Crystal  System  Theory  Remark  I_IR per cell (E ⊥ surface) [km/mol]
silicon (100)-(2×1) surface with one OH group and one hydrogen atom per dimer and the groups lined up on one side of the row  band of the bend of SiH bonded to three Si (8 modes per cell), simulation cell of 1.2 nm²  GGA-PBEsol  not checked against measurements  2.7